DFT results

melt-quenched amorphous SiAlON (27.1 at.% Si, 10 at.% Al, 50.3 at.% O and 12.6 at.% N) by r²SCAN+rVV10 (remark: a learned potential made the glass; this method failed its lab check; its conductivities tend to be low) => k<sub>AF</sub> (T = 300 K) 1.05 W/(m K), coefficient of thermal diffusivity at 300 K 0.546 mm²/s
melt-quenched amorphous hafnium zirconium aluminum oxide (Zr/(Hf+Zr+Al) = 0.23, Al/(Hf+Zr+Al) = 0.09) by r²SCAN+rVV10 (remark: a learned potential made the glass; this method failed its lab check; its conductivities tend to be low) => k<sub>AF</sub> (T = 300 K) 0.856 W/(m K), coefficient of thermal diffusivity at 300 K 0.340 mm²/s
melt-quenched amorphous Se-Si-Ga (28 at.% Si and 10 at.% Ga, balance Se) by r²SCAN+rVV10 (remark: a learned potential made the glass; this method failed its lab check; its conductivities tend to be low) => k<sub>AF</sub> (T = 300 K) 0.174 W/(m K), coefficient of thermal diffusivity at 300 K 0.137 mm²/s
melt-quenched amorphous Se-Ge-As-Te (23 at.% Ge, 18 at.% As and 18 at.% Te, balance Se) by r²SCAN+rVV10 (remark: a learned potential made the glass; this method failed its lab check; its conductivities tend to be low) => k<sub>AF</sub> (T = 300 K) 0.137 W/(m K), coefficient of thermal diffusivity at 300 K 0.106 mm²/s
melt-quenched amorphous hafnium titanium scandium oxide (Ti/(Hf+Ti+Sc) = 0.34, Sc/(Hf+Ti+Sc) = 0.31) by r²SCAN+rVV10 (remark: a learned potential made the glass; this method failed its lab check; its conductivities tend to be low) => k<sub>AF</sub> (T = 300 K) 0.999 W/(m K), coefficient of thermal diffusivity at 300 K 0.382 mm²/s
melt-quenched amorphous silicon yttrium aluminum oxide (Y/(Si+Y+Al) = 0.18, Al/(Si+Y+Al) = 0.1) by r²SCAN+rVV10 (remark: a learned potential made the glass; this method failed its lab check; its conductivities tend to be low) => k<sub>AF</sub> (T = 300 K) 0.797 W/(m K), coefficient of thermal diffusivity at 300 K 0.430 mm²/s
melt-quenched amorphous AlSiON (39.7 at.% Al, 4.9 at.% Si, 27.7 at.% O and 27.7 at.% N) by r²SCAN+rVV10 (remark: a learned potential made the glass; this method failed its lab check; its conductivities tend to be low) => k<sub>AF</sub> (T = 300 K) 1.51 W/(m K), coefficient of thermal diffusivity at 300 K 0.642 mm²/s
melt-quenched amorphous Se-As (35 at.% As, balance Se) by r²SCAN+rVV10 (remark: a learned potential made the glass; this method failed its lab check; its conductivities tend to be low) => k<sub>AF</sub> (T = 300 K) 0.155 W/(m K), coefficient of thermal diffusivity at 300 K 0.115 mm²/s
melt-quenched amorphous Sb-Se-Te (35 at.% Se and 23 at.% Te, balance Sb) by r²SCAN+rVV10 (remark: a learned potential made the glass; this method failed its lab check; its conductivities tend to be low) => k<sub>AF</sub> (T = 300 K) 0.171 W/(m K), coefficient of thermal diffusivity at 300 K 0.138 mm²/s
melt-quenched amorphous SiMgON (28.5 at.% Si, 16 at.% Mg, 20.5 at.% O and 35 at.% N) by r²SCAN+rVV10 (remark: a learned potential made the glass; this method failed its lab check; its conductivities tend to be low) => k<sub>AF</sub> (T = 300 K) 1.21 W/(m K), coefficient of thermal diffusivity at 300 K 0.548 mm²/s
melt-quenched amorphous Te-Si (23 at.% Si, balance Te) by r²SCAN+rVV10 (remark: a learned potential made the glass; this method failed its lab check; its conductivities tend to be low) => k<sub>AF</sub> (T = 300 K) 0.113 W/(m K), coefficient of thermal diffusivity at 300 K 0.105 mm²/s
melt-quenched amorphous silicon potassium oxide (Si<sub>0.88</sub>K<sub>0.12</sub>O<sub>1.82</sub>) by r²SCAN+rVV10 (remark: a learned potential made the glass; the cells have voids; this method failed its lab check; its conductivities tend to be low) => k<sub>AF</sub> (T = 300 K) 0.822 W/(m K), coefficient of thermal diffusivity at 300 K 0.507 mm²/s
amorphous In50Hf27Si17Ge6 oxide by r²SCAN+rVV10 (remark: a learned potential made the glass; this method failed its lab check; its conductivities tend to be low) => k<sub>AF</sub> (T = 300 K) 0.692 W/(m K), coefficient of thermal diffusivity at 300 K 0.290 mm²/s
melt-quenched amorphous Te-Sb-As (27 at.% Sb and 20 at.% As, balance Te) by r²SCAN+rVV10 (remark: a learned potential made the glass; this method failed its lab check; its conductivities tend to be low) => k<sub>AF</sub> (T = 300 K) 0.145 W/(m K), coefficient of thermal diffusivity at 300 K 0.121 mm²/s
melt-quenched amorphous tantalum yttrium silicon oxide (Y/(Ta+Y+Si) = 0.37, Si/(Ta+Y+Si) = 0.11) by r²SCAN+rVV10 (remark: a learned potential made the glass; this method failed its lab check; its conductivities tend to be low) => k<sub>AF</sub> (T = 300 K) 0.734 W/(m K), coefficient of thermal diffusivity at 300 K 0.323 mm²/s
amorphous Zr50Ta28Nb22 oxide by r²SCAN+rVV10 (remark: a learned potential made the glass; this method failed its lab check; its conductivities tend to be low) => k<sub>AF</sub> (T = 300 K) 0.849 W/(m K), coefficient of thermal diffusivity at 300 K 0.359 mm²/s
melt-quenched amorphous aluminum magnesium germanium silicon oxide (Mg/(Al+Mg+Ge+Si) = 0.17, Ge/(Al+Mg+Ge+Si) = 0.14, Si/(Al+Mg+Ge+Si) = 0.08) by r²SCAN+rVV10 (remark: a learned potential made the glass; this method failed its lab check; its conductivities tend to be low) => k<sub>AF</sub> (T = 300 K) 1.25 W/(m K), coefficient of thermal diffusivity at 300 K 0.520 mm²/s
melt-quenched amorphous Te-Sb-As (32 at.% Sb and 21 at.% As, balance Te) by r²SCAN+rVV10 (remark: a learned potential made the glass; this method failed its lab check; its conductivities tend to be low) => k<sub>AF</sub> (T = 300 K) 0.158 W/(m K), coefficient of thermal diffusivity at 300 K 0.128 mm²/s
melt-quenched amorphous Te-Ge-Sb (34 at.% Ge and 19 at.% Sb, balance Te) by r²SCAN+rVV10 (remark: a learned potential made the glass; this method failed its lab check; its conductivities tend to be low) => k<sub>AF</sub> (T = 300 K) 0.159 W/(m K), coefficient of thermal diffusivity at 300 K 0.125 mm²/s
melt-quenched amorphous zirconium strontium oxide (Zr<sub>0.95</sub>Sr<sub>0.05</sub>O<sub>1.95</sub>) by r²SCAN+rVV10 (remark: a learned potential made the glass; this method failed its lab check; its conductivities tend to be low) => k<sub>AF</sub> (T = 300 K) 1.03 W/(m K), coefficient of thermal diffusivity at 300 K 0.409 mm²/s
melt-quenched amorphous ITZO (Zn:Sn:In = 58:26:16) by r²SCAN+rVV10 (remark: a learned potential made the glass; this method failed its lab check; its conductivities tend to be low) => k<sub>AF</sub> (T = 300 K) 0.786 W/(m K), coefficient of thermal diffusivity at 300 K 0.302 mm²/s
melt-quenched amorphous ITZO (Sn:In:Zn = 57:35:8) by r²SCAN+rVV10 (remark: a learned potential made the glass; this method failed its lab check; its conductivities tend to be low) => k<sub>AF</sub> (T = 300 K) 0.810 W/(m K), coefficient of thermal diffusivity at 300 K 0.328 mm²/s
melt-quenched amorphous Te-As-In (26 at.% As and 12 at.% In, balance Te) by r²SCAN+rVV10 (remark: a learned potential made the glass; this method failed its lab check; its conductivities tend to be low) => k<sub>AF</sub> (T = 300 K) 0.135 W/(m K), coefficient of thermal diffusivity at 300 K 0.113 mm²/s
melt-quenched amorphous Si<sub>0.255</sub>C<sub>0.745</sub>:H (6 at.% H, 2.014 g/cm3) by r²SCAN+rVV10 (remark: a learned potential made the glass; this method failed its lab check; its conductivities tend to be low) => k<sub>AF</sub> (T = 300 K) 0.933 W/(m K), coefficient of thermal diffusivity at 300 K 0.575 mm²/s